Calculated properties

A nearest-neighbor Zr_In–O_i pair in bixbyite In2O3 in Ia-3 (q = -1, point group C1) was studied in r2SCAN, where its O-Zr bond distance at the defect in the 80-site cell with one k-point equals 2.005 angstrom and its total magnetic moment (spin contribution) equals 0 μB.